Computed values

Within r²SCAN, neutral interstitial nitrogen in Ni5Si [Cmmm] (36-atom cell) (remark: doubtful) is found to have a net μ_spin per cell of 6.862 μ_B.